DFT results

crystal; space group; method; result
Cs₂AcBiS₄; P2/m; r2SCAN+rVV10; effective mass of electrons 0.42 m0
BaCaSi₂; Amm2; r2SCAN meta-GGA; "optical dielectric constant (real part, 633 nm) 11; ε″(633 nm) 10"
Sn₃O₄; Pbam; r2SCAN meta-GGA; atomic volume 16.5 Å^3/atom
LaPt₃Si₂; C2/m; r2SCAN meta-GGA; "d_NN(Pt–Si) 2.40 Å; d_NN(La–Pt) 3.12 Å"
Sc₂NiAs; Amm2; r2SCAN meta-GGA; "ω_p 3.02 eV; Fermi-surface rms average of v_F 3.75 ×10⁵ m/s; ρλ 21.3 ×10⁻¹⁶ Ω m²; lowest Drude plasma frequency 2.07 eV; ω_p,max 4.12 eV; ρλ product along the best axis 12.4 ×10⁻¹⁶ Ω m²"
C₉H₁₂N₆OS; P1̄; r2SCAN + SOC; r2SCAN gap with SOC 3.46 eV
RbNaCu₂F₈; I4̄; r2SCAN meta-GGA; atomic volume 13.5 Å^3/atom
C₁₂H₁₁Br₂CuN₃; P2₁; r2SCAN+rVV10; atomic volume 10.9 Å^3/atom
Sr₄AgIn₃; P4/mmm; r2SCAN meta-GGA; "L* (CIELAB colour) 80; CIELAB red-green coordinate a* 4; CIE b* 2; C* 4"
Ca2MnAl2Si3O12(OH); P21/m; HSE06 hybrid DFT; calculated smallest direct band-gap energy E_g,dir 3.49 eV
FrGa(SO₄)₂; P3̄; r2SCAN meta-GGA; energy spacing of the two uppermost valence bands 0.00 eV
Hf₂Ti₃Zn₃; Pmmm; r2SCAN meta-GGA; "volume scaling exponent of the magnetic moment 2.26; bulk modulus 105 GPa"
K₂BaUTe₄; P2/m; r2SCAN+rVV10; net magnetic moment μ 0.00 μB per atom
Ti3CrIn2C2; P3m1; r2SCAN meta-GGA; "mean atoms-in-molecules (AIM) charge on Ti 1.48 e; mean atoms-in-molecules (AIM) charge on Cr 1.00 e; mean atoms-in-molecules (AIM) charge on In -0.72 e; mean atoms-in-molecules (AIM) charge on C -2.00 e"
CsK5Ru2O9; Pnma; r2SCAN meta-GGA; "formation energy relative to the convex hull 0.0 meV/atom; cohesive energy 4.05 eV/atom; mass density 3.53 g/cm^3"
YRuAl; Pnma; r2SCAN meta-GGA; (ρλ)_max (worst transport axis) 36.3 ×10⁻¹⁶ Ω m²
C₁₈H₁₈Cl₂F₄N₂Pd; P1̄; r2SCAN+rVV10; "mean Bader atomic volume of nitrogen 11.7 Å3; mean Bader atomic volume of hydrogen 6.3 Å3; mean Bader atomic volume of palladium 17.6 Å3; mean Bader atomic volume of carbon 9.7 Å3; mean Bader atomic volume of chlorine 33.1 Å3; mean Bader atomic volume of fluorine 15.9 Å3"
Cs2Bi(CO3)2; C2/m; r2SCAN meta-GGA; "calculated smallest direct band-gap energy E_g,dir 1.59 eV; calculated band gap including spin-orbit coupling 1.23 eV"
Zr₃NiRh₂Al₃; P6̄2m; r2SCAN meta-GGA; calculated energy band gap 0.00 eV
RbNaAl₂Br₈; R3̄; r2SCAN+rVV10 shifted to the HSE06 gap; "ordinary-ray index of refraction at a wavelength of 589 nm 1.78; n (E ∥ c, λ = 589 nm) 1.77"
MgMnZn4; F-43m; r2SCAN meta-GGA; "magnitude of the Mn quadrupole coupling constant 3.74 MHz; highest-frequency Mn NQR line 1.12 MHz; electric field gradient V_zz at Zn -1.27 ×10²¹ V/m²; EFG asymmetry parameter η at the Zn site 0.96; magnitude of the Zn quadrupole coupling constant 3.76 MHz; highest-frequency Zn NQR line 1.00 MHz"
NbV₃O₁₀; P4̄m2; HSE06 hybrid DFT; "calculated smallest direct band-gap energy E_g,dir 2.61 eV; calculated band gap including spin-orbit coupling 2.61 eV"
RbBe₂PH₂; Cmcm; r2SCAN meta-GGA; "mean atoms-in-molecules (AIM) charge on Rb 0.81 e; mean atoms-in-molecules (AIM) charge on Be 1.63 e; mean atoms-in-molecules (AIM) charge on P -2.32 e; mean atoms-in-molecules (AIM) charge on H -0.87 e"
WO(PO4); P212121; r2SCAN+U; "elastic constant C44 57.7 GPa; elastic constant C55 52.2 GPa; elastic constant C66 71.7 GPa"